{"formula": "Ca3STe2", "sg": "P-3m1", "xc": "AM05", "volume [Å³/atom]": 28}
{"formula": "Nb8Au", "sg": "I4/mmm", "case": "biaxially strained by -2% in the (001) plane", "xc": "DFT-PBEsol", "calculated band gap [eV]": 0.0}